DFT (PBE) predicts that InAlPAs [P3m1] (+4.5% uniaxial strain along [11-20]) has an energy relative to the unstrained cell of 12.93 meV/atom and a uniaxial stress, positive in tension of 3.634 GPa.

non-SCC DFTB (tight binding) gives beta-cristobalite O2Si [Fd-3m] (+2.4% [001] uniaxial strain) an energy relative to the unstrained cell of 2.565 meV/atom and a uniaxial stress, positive in tension of 2.176 GPa.

DFT (PBEsol) predicts that C2HfSi [R3m] ((0001) in-plane biaxial strain of -3%) (remark: doubtful) has an energy relative to the unstrained cell of 27.42 meV/atom.

SevenNet-0+D3(BJ) (machine-learned potential) predicts that AlGaIn2O6 [R3] ((10-10) in-plane biaxial strain of +1.5%) has an energy relative to the unstrained cell of 4.081 meV/atom and a mean in-plane stress, positive in tension of 3.883 GPa.